Simulation summary

At the r²SCAN level, ZrO2 in the polar orthorhombic Pca2_1 structure with Y replacing 12.5% and Si replacing 6.25% of the cations, charge-balanced by vacancies on 3.12% of the O sites (stress-free, one quasi-random Zr26Y4Si2O62 cell, lowest unconstrained path found for polarization reversal in 32 formula units) (remark: not checked against measurements) shows a ferroelectric switching barrier of 77.7 meV per formula unit. At the LDA level, wurtzite GaN doped with 33.3% Lu on the cation sites (stress-free, one quasi-random Ga32Lu16N48 cell, uniform polarization reversal through the layered hexagonal structure) (remark: not checked against measurements) shows a ferroelectric switching barrier of 221.9 meV per formula unit, a relative energy of the reversed state (initial state = 0, dopants not redistributed) of 1.5 meV per formula unit and a spontaneous polarisation along c, taken as half the switched charge of 113.8 μC/cm². At the r²SCAN level, wurtzite AlN doped with 16.7% La on the cation sites ((0001) film at -1% biaxial strain, one quasi-random Al40La8N48 cell, lowest unconstrained path found for polarization reversal in 48 formula units) (remark: not checked against measurements) shows a ferroelectric switching barrier of 45.7 meV per formula unit. At the HSE06 on r²SCAN+rVV10 geometries level, Hf0.5Zr0.5O2:(La,F) in the polar Pca2₁ phase, 12.5% cation-site La and 6.25% anion-site F (stress-free, one quasi-random Hf14Zr14La4O60F4 cell, uniform polarization reversal through the tetragonal structure) (remark: not checked against measurements; the tetragonal structure is distorted) shows a ferroelectric switching barrier of 44.3 meV per formula unit. At the r²SCAN level, polar o-HfO2 with 3.12% of the cations replaced by Ba and 1.56% of the O sites left vacant as compensation ((111) film at +3% biaxial strain, one quasi-random Hf31BaO63 cell, uniform polarization reversal with the polar and spacer layers swapping roles) (remark: not checked against measurements) shows a ferroelectric switching barrier of 29.6 meV per formula unit, a relative energy of the reversed state (initial state = 0, dopants not redistributed) of 12.7 meV per formula unit and a spontaneous polarisation along c, taken as half the switched charge of 36.2 μC/cm². At the HSE06 on r²SCAN+rVV10 geometries level, Ca and Zr co-doped wurtzite GaN (25% and 25% of cation sites, respectively) (stress-free, one quasi-random Ga24Ca12Zr12N48 cell, uniform polarization reversal through the layered hexagonal structure) (remark: not checked against measurements) shows a ferroelectric switching barrier of 136.0 meV per formula unit. According to HSE06 on r²SCAN+rVV10 geometries, wurtzite GaN with Lu on 50% of the cation sites (stress-free, one quasi-random Ga24Lu24N48 cell, uniform polarization reversal through the layered hexagonal structure) (remark: not checked against measurements) has a ferroelectric switching barrier of 138.5 meV per formula unit. According to LDA, wurtzite Ga0.75Sc0.25N doped with 12.5% Y on the cation sites (stress-free, one quasi-random Ga30Sc12Y6N48 cell, lowest unconstrained path found for polarization reversal in 48 formula units) (remark: not checked against measurements) has a ferroelectric switching barrier of 68.5 meV per formula unit. According to GGA-PBEsol, Ca and Si co-doped wurtzite AlN (8.33% and 8.33% of cation sites, respectively) ((0001) film at +1% biaxial strain, one quasi-random Al40Ca4Si4N48 cell, uniform polarization reversal through the layered hexagonal structure) (remark: not checked against measurements) has a ferroelectric switching barrier of 345.5 meV per formula unit, a relative energy of the reversed state (initial state = 0, dopants not redistributed) of 2.3 meV per formula unit and a spontaneous polarisation along c, taken as half the switched charge of 126.8 μC/cm². According to GGA-PBEsol, wurtzite AlN with substitutional Be (2.08% of cations) and substitutional O (2.08% of anions) (stress-free, one quasi-random Al47BeN47O cell, uniform polarization reversal through the layered hexagonal structure) (remark: not checked against measurements) has a ferroelectric switching barrier of 193.8 meV per formula unit, a relative energy of the reversed state (initial state = 0, dopants not redistributed) of 0.0 meV per formula unit and a spontaneous polarisation along c, taken as half the switched charge of 133.5 μC/cm². According to HSE06 on r²SCAN+rVV10 geometries, HfO2 in the polar orthorhombic Pca2_1 structure with Al replacing 6.25% and Si replacing 3.12% of the cations, charge-balanced by vacancies on 1.56% of the O sites (stress-free, one quasi-random Hf29Al2SiO63 cell, uniform polarization reversal through the tetragonal structure) (remark: not checked against measurements; the tetragonal structure is distorted) has a ferroelectric switching barrier of 62.0 meV per formula unit. According to HSE06 on r²SCAN+rVV10 geometries, Hf0.5Zr0.5O2:(Ga,F) in the polar Pca2₁ phase, 3.12% cation-site Ga and 1.56% anion-site F (stress-free, one quasi-random Zr16Hf15GaO63F cell, uniform polarization reversal with oxygen crossing the cation planes, through Pbcm) (remark: not checked against measurements) has a ferroelectric switching barrier of 171.1 meV per formula unit. According to HSE06 on r²SCAN+rVV10 geometries, polar o-Hf0.5Zr0.5O2 with 9.38% of the cations replaced by Ni and 4.69% of the O sites left vacant as compensation (stress-free, one quasi-random Zr15Hf14Ni3O61 cell, uniform polarization reversal with oxygen crossing the cation planes, through Pbcm) (remark: not checked against measurements) has a ferroelectric switching barrier of 178.3 meV per formula unit. According to LDA, wurtzite AlN with Gd on 33.3% of the cation sites ((0001) film at -2% biaxial strain, one quasi-random Al32Gd16N48 cell, lowest unconstrained path found for polarization reversal in 48 formula units) (remark: not checked against measurements) has a ferroelectric switching barrier of 27.5 meV per formula unit. At the LDA level, polar orthorhombic (Pca21) HfO2 with Y on 12.5% of the cation sites and F on 6.25% of the anion sites (stress-free, one quasi-random Hf28Y4O60F4 cell, uniform polarization reversal through the tetragonal structure) (remark: not checked against measurements) shows a ferroelectric switching barrier of 75.0 meV per formula unit, a relative energy of the reversed state (initial state = 0, dopants not redistributed) of 28.3 meV per formula unit and a spontaneous polarisation along c, taken as half the switched charge of 50.2 μC/cm². At the HSE06 on r²SCAN+rVV10 geometries level, polar o-ZrO2 with 12.5% of the cations replaced by Ga and 3.12% of the O sites left vacant as compensation (stress-free, one quasi-random Zr28Ga4O62 cell, uniform polarization reversal with oxygen crossing the cation planes, through Pbcm) (remark: not checked against measurements; the polar phase is strongly distorted; includes an atom's hop to another site) shows a ferroelectric switching barrier of 169.4 meV per formula unit. According to HSE06 on r²SCAN+rVV10 geometries, ZrO2 (polar orthorhombic, No. 29) doped with La and Nb on 12.5% and 12.5% of the cation sites respectively (stress-free, one quasi-random Zr24La4Nb4O64 cell, uniform polarization reversal through the tetragonal structure) (remark: not checked against measurements; the polar phase is strongly distorted) has a ferroelectric switching barrier of 20.2 meV per formula unit. At the r²SCAN level, polar orthorhombic (Pca21) Hf0.5Zr0.5O2 with Gd on 3.12% of the cation sites and F on 1.56% of the anion sites (stress-free, one quasi-random Zr16Hf15GdO63F cell, lowest unconstrained path found for polarization reversal in 32 formula units) (remark: not checked against measurements) shows a ferroelectric switching barrier of 59.0 meV per formula unit. At the r²SCAN level, wurtzite GaN with La on 8.33% of the cation sites ((0001) film at -1% biaxial strain, one quasi-random Ga44La4N48 cell, uniform polarization reversal through the layered hexagonal structure) (remark: not checked against measurements) shows a ferroelectric switching barrier of 515.1 meV per formula unit, a relative energy of the reversed state (initial state = 0, dopants not redistributed) of 1.0 meV per formula unit and a spontaneous polarisation along c, taken as half the switched charge of 129.9 μC/cm². According to r²SCAN, polar o-Hf0.5Zr0.5O2 with 6.25% of the cations replaced by Y and 1.56% of the O sites left vacant as compensation ((001) film at -3% biaxial strain, one quasi-random Hf15Zr15Y2O63 cell, uniform polarization reversal with the polar and spacer layers swapping roles) (remark: not checked against measurements) has a ferroelectric switching barrier of 54.9 meV per formula unit, a relative energy of the reversed state (initial state = 0, dopants not redistributed) of 25.8 meV per formula unit and a spontaneous polarisation along c, taken as half the switched charge of 56.2 μC/cm². At the LDA level, HfO2:(Sc,F) in the polar Pca2₁ phase, 12.5% cation-site Sc and 6.25% anion-site F (stress-free, one quasi-random Hf28Sc4O60F4 cell, lowest unconstrained path found for polarization reversal in 32 formula units) (remark: not checked against measurements) shows a ferroelectric switching barrier of 47.0 meV per formula unit. According to r²SCAN, layer-ordered wurtzite AlN with In on 8.33% of cation sites, filling one basal plane after the next adjacent one (stress-free, Al44In4N48 cell, uniform polarization reversal through the layered hexagonal structure) (remark: not checked against measurements) has a ferroelectric switching barrier of 282.8 meV per formula unit, a relative energy of the reversed state (initial state = 0, dopants not redistributed) of 0.0 meV per formula unit and a spontaneous polarisation along c, taken as half the switched charge of 133.0 μC/cm². At the r²SCAN+rVV10 level, wurtzite AlN doped with 8.33% La on the cation sites ((0001) film at +2% biaxial strain, one quasi-random Al44La4N48 cell, uniform polarization reversal through the layered hexagonal structure) (remark: not checked against measurements) shows a ferroelectric switching barrier of 323.2 meV per formula unit, a relative energy of the reversed state (initial state = 0, dopants not redistributed) of 1.1 meV per formula unit and a spontaneous polarisation along c, taken as half the switched charge of 117.9 μC/cm². According to LDA, Ce-doped polar orthorhombic HfO2 (Pca2₁) with Ce on 12.5% of cation sites (stress-free, one quasi-random Hf28Ce4O64 cell, uniform polarization reversal with oxygen crossing the cation planes, through Pbcm) (remark: not checked against measurements) has a ferroelectric switching barrier of 161.7 meV per formula unit, a relative energy of the reversed state (initial state = 0, dopants not redistributed) of -0.3 meV per formula unit and a spontaneous polarisation along c, taken as half the switched charge of 71.6 μC/cm².